Compound, Symmetry, Functional, Gap of the paramagnet by DMFT [eV]
Cu5Cr2O10, P-1, "r2SCAN+DMFT at 600 K, paramagnetic", 0.0